Calculated properties

Q: What does r2SCAN+U+rVV10 give for NbVO4 (I41md)?
A: The modulus of rigidity (G) is 98 GPa and the Young's modulus is 258 GPa.

Q: What does r²SCAN give for Bi₄Sc₃ThLa₂Sb₂ (C2/m, monoclinic)?
A: The modulus of rigidity (G) is 35 GPa and the Young's modulus is 88 GPa.

Q: What does DFT-LDA give for CoMgB₄ (Cmmm, orthorhombic)?
A: The modulus of rigidity (G) is 163 GPa and the Young's modulus is 394 GPa.

Task: estimate the r²SCAN result for KSe₃ (C2/m, monoclinic).
Answer: modulus of rigidity (G) 7 GPa and Young's modulus 18 GPa